DFT results

- BaTeSe2 in P4mm, K substituting for Ba, 1 in 8: rMS-RPBEl average DOS within approximately ±0.4 eV of the Fermi level 0.262 states/eV per atom